DFT results

MgAuF5 (P-1, triclinic); r2SCAN; magnetic moment 0.00 Bohr magnetons per atom
hexagonal Cs2NaGaF6; r2SCAN+rVV10; magnetic moment 0.00 Bohr magnetons per atom